formula; symmetry; system; functional; result
Pt₂Al intermetallic; Pnma; -; r²SCAN; "lattice constant a 5.416 Å; lattice parameter b 4.077 Å; cell length c 7.929 Å"
tantalum niobium vanadium nitride (TaNb₄VN₆); R3; point defect Ti_V, substitution level 1/4; HSE06; electronic DOS in a window of about ±0.4 eV centered on the Fermi energy 0.181 states/eV per atom